First-principles data

Task: estimate the r2SCAN+D4 result for telluronevskite (Bi3TeSe2) (P-3m1).
Answer: density 7.90 g/cm^3, ΔE vs. competing phases 2 meV atom⁻¹ and total DOS at the Fermi energy 0.05 per eV per atom